Calculated properties

When LaPt2Pb2 in P4/nmm is calculated with MS-B86bl, the electronic density of states near the Fermi level (within about 0.2 eV) is 0.579 states/eV per atom.